Computed values

Crystal  Symmetry  System  lab value  Method  Remark  Result
LiBa<sub>3</sub>Zr<sub>5</sub>Ta<sub>3</sub>O<sub>21</sub>  Cmc2<sub>1</sub>  -  -  r2SCAN  -  E<sub>f</sub> -3.4 eV/atom
Th<sub>4</sub>Co<sub>3</sub>Sb<sub>8</sub>  P-4m2  -  -  r²SCAN+rVV10  the magnetic order is undecided  largest atomic magnetic moment 1.28 μB; μ_0M_s 0.10 T; magnitude of the spin polarization at the Fermi level 0.00 %; lowest energy among non-FM spin configurations, referenced to FM 0.0 meV per magnetic atom
VTe4  P4/mcc  -  -  r²SCAN+rVV10  -  calculated E<sub>gap</sub> 0.2 eV
Zn3Mn9O16  P-4m2  -  -  r²SCAN+rVV10  without LO-TO splitting  highest phonon wavenumber at q = 0 (without LO–TO splitting) 675 cm^-1
VOF<sub>2</sub>  Cc  temperature: 300  -  Boltzmann equation in PET-OMat, on a structure that the potential relaxed and DFT didn't  -  mean ratio of phonon linewidth to phonon frequency at 300 K from the Boltzmann equation with MLIP force constants 2.44 %; coherence fraction κ<sub>C</sub>/κ<sub>L</sub> at 300 K (MLIP, BTE) 6.34 %; relative contribution of four-phonon processes to the scattering of heat-carrying modes at 300 K, from the Boltzmann transport equation with a machine-learned potential 15.8 %; phonon mean free path at 50% cumulative lattice thermal conductivity at 300 K (BTE, machine-learning potential) 8.2 nm
Cu<sub>2</sub>BeSnS<sub>4</sub>  I-4  -  -  r²SCAN+rVV10  -  shear modulus μ 37 GPa; E 98 GPa
FeCo<sub>4</sub>Ga  C2/m  -  -  r2SCAN  -  density 8.71 g/cm^3; energy relative to competing phases 53 meV/atom; energy of cohesion 4.50 eV/atom; density of states at the Fermi level 0.68 per eV per atom
AgCdInSe<sub>3</sub>  I-42d  -  -  r²SCAN+rVV10  -  bulk modulus B 54 GPa
Sc<sub>3</sub>NbO  Pm-3m  -  -  r2SCAN  -  E<sub>p</sub>,mid/E<sub>p</sub>,max of the three principal plasma energies 1; integrated solar absorptance A<sub>sol</sub> of an optically flat surface 43 %; visible light transmittance of a film 10 nm thick 23 %; −ε<sub>1</sub>/ε<sub>2</sub> at 633 nm 0.00; power reflection coefficient at 633 nm 50 %; ΔR between polarizations at 633 nm 0 points
Sc<sub>3</sub>InS<sub>6</sub>  I4<sub>1</sub>/amd  temperature: 600, bands: hse06, carriers: electrons, doping: 19  -  derived from AMSET without the carriers' screening of phonons (r²SCAN's bands fitted to HSE06's, with spin-orbit coupling), and from the phonons' Boltzmann equation (r²SCAN)  -  dimensionless figure of merit at 600 K, optimised over electron concentration, with the phonon thermal conductivity scaled from 300 K 0.057
Sc<sub>6</sub>Al<sub>2</sub>N  Fm-3m  -  -  r²SCAN, with a core hole  -  mean Sc 2p3/2 core-level binding energy from core-hole calculations 398.38 eV; ΔE<sub>B</sub> of Sc 2p3/2 (max − min over sites) 0.00 eV
bixbyite In<sub>2</sub>O<sub>3</sub>  Ia-3  -  refractive index = 2.1  r²SCAN, of the electrons alone, at long wavelengths  -  birefringence 0.000; index of refraction 2.079
Ba3Y4O9  R32  -  -  r²SCAN with the gap of HSE06, with independent particles  -  max. principal optical refractive index extrapolated to zero photon energy 1.94; effective single-oscillator energy 9.3 eV
Ag<sub>2</sub>ZnSnS<sub>4</sub>  I-4  -  -  r2SCAN  -  r2SCAN-BTE phonon thermal conductivity at 300 K, maximised over all directions 0.89 W/m-K
K<sub>3</sub>Ta<sub>7</sub>O<sub>19</sub>  P6<sub>3</sub>/m  -  -  r²SCAN+rVV10  -  magnetization M 0.0 μB per atom
Mg<sub>2</sub>Ga<sub>2</sub>TeS<sub>4</sub>  P-3m1  -  -  r²SCAN+rVV10  -  calculated E<sub>gap</sub> 0.0 eV
Mg3CdS4  P-43m  -  -  r²SCAN+rVV10  -  E<sub>f</sub> -1.4 eV/atom
CrB4  Pnnm  -  -  r2SCAN  -  plasma energy ħω_p (r2SCAN) 2.17 eV; r2SCAN resistivity of a square wire of width 8 nm at 300 K 39.8 μΩ·cm; Ziman resistivity ρ<sub>e</sub>-ph at T = 77 K (r²SCAN) 0.43 μΩ·cm; τ<sub>Drude</sub> (300 K, r2SCAN) 66.4 fs; r2SCAN phonon-limited TCR at 300 K 0.581 % per K; resistivity anisotropy ρ<sub>max</sub>/ρ<sub>min</sub> (r2SCAN) 4.43
Na<sub>2</sub>Si<sub>2</sub>O<sub>5</sub>  Ccc2  -  -  HSE06  -  calculated E<sub>gap</sub> 6.2 eV
Zn2Ge3O8  P4332  -  -  r²SCAN0  -  magnetization M 0.0 μB per atom
(010) ZrVO<sub>4</sub> surface  C2/c  -  -  r2SCAN  -  E<sub>vac</sub> − E<sub>VBM</sub> 5.7 eV
Zn<sub>2</sub>TeS  R3m  -  -  HSE06+D3  -  calculated smallest direct gap 1.31 eV; density 5.18 g/cm^3; energy relative to competing phases 78 meV/atom
(31-1) Nb<sub>2</sub>Cr<sub>2</sub>C<sub>3</sub> surface  C2/m  -  -  r2SCAN  -  surface energy γ 1.9 J m⁻²
Sc<sub>3</sub>Si<sub>5</sub>  P-62m  -  -  r2SCAN  -  relative width of the superconducting gap distribution on the Fermi surface in r2SCAN, with any spin-orbit coupling correction 55 %; London magnetic penetration depth of the defect-free crystal (r2SCAN plus any SOC correction) 70 nm; r2SCAN superconducting coherence length in the clean limit, including any spin-orbit correction 189 nm; λ × mean-squared phonon energy from r2SCAN (SOC correction included, if any) 398 meV²; r2SCAN logarithmically averaged phonon energy ħω_log, with the spin-orbit coupling correction if any 23.9 meV
Ag2SiSe3  P21/c  -  -  r2SCAN  -  fraction of the positive contribution to thermal expansion canceled by modes with negative Grüneisen parameters at 300 K (r2SCAN) 2 %; mean linear thermal expansion coefficient at 300 K within the full quasi-harmonic approximation (r2SCAN) 18.1 ppm/°C; maximum directional CTE α<sub>max</sub> (r2SCAN, 300 K) 23.5 ppm/°C; min. directional CLTE (r2SCAN, 300 K) 8.9 ppm/°C; r2SCAN linear CTE along the least expanding axis at 300 K 8.9 ppm/°C
pyrite-type CdSe<sub>2</sub>  -  -  -  perturbation theory (r²SCAN)  -  optical dielectric constant (AMSET input) 8.9
MnPtZn<sub>2</sub>  Fm-3m  double counting: fixed, bands: r2scan, kelvin: 600  -  r²SCAN+DMFT at 600 K with a fixed double counting  -  relative resistivity variation (assumed scattering rate 1/τ → 0.1/τ) 1 %; paramagnetic PF (DMFT, 600 K) 0.1 μW/(cm K²); paramagnetic-state electron thermal conductivity at 600 K from dynamical mean-field theory 9.1 W/m-K
WRu<sub>3</sub>  P6<sub>3</sub>/mmc  -  -  r2SCAN  -  shear modulus μ 176 GPa; E 449 GPa
(001) Cs<sub>2</sub>Li<sub>2</sub>GeO<sub>4</sub> surface  P-1  -  -  r2SCAN  -  surface energy γ 0.3 J m⁻²
Pr<sub>2</sub>MgGeO<sub>6</sub>  P2<sub>1</sub>/c  -  -  HSE06  4f levels left out  calculated smallest direct gap 6.32 eV; calculated fundamental gap including spin–orbit effects 6.19 eV
Ag3Te2S  Cmcm  (131) surface  -  r²SCAN+rVV10  -  surface energy γ 0.4 J m⁻²
zinc-blende ZnS  F-43m  -  -  an optimally tuned hybrid (PBE-based)  -  SR exact-exchange weight from optimal tuning 31.0 %; ⟨r²⟩ − ⟨r⟩² of the Wannier function used for tuning 3.06 Å²